## MoO2Cl2 adsorption complex on clean Cu(100), molecularly adsorbed at 0.99 per nm²
r2SCAN+rVV10 results
remark: at best metastable, as a reacted form is lower in r2SCAN+rVV10
shortest bond from adsorbate Mo to surface Cu: 2.55 Å
shortest bond from adsorbate Cl to surface Cu: 2.33 Å
shortest bond from adsorbate O to surface Cu: 1.99 Å
largest change in Mo-Cl bond length on adsorption: 0.390 Å
largest change in Mo-O bond length on adsorption: 0.108 Å